Simulation summary

Formula & System & Theory & Remark & Mean nearest-neighbor distance of O [Å] & Displacement of O from the lattice site [Å] & Mean nearest-neighbor distance of the replaced atom in the undoped host [Å] \\
\hline
InSb (F-43m) with O replacing 3.12% of the Sb atoms (4.5×10²⁰ cm⁻³) & charge-neutral periodic doping, cell fixed to the undoped r2SCAN+rVV10 lattice, dopant site symmetry -43m & r2SCAN meta-GGA & not checked against measurements & 2.342 & 0.00 & 2.824 \\
GaP (F-43m) with O replacing 1.56% of the P atoms (3.9×10²⁰ cm⁻³) & periodic impurity array (q = 0), undoped r2SCAN latt. params., site sym. -43m & r2SCAN meta-GGA & not checked against measurements & 2.150 & 0.00 & 2.361 \\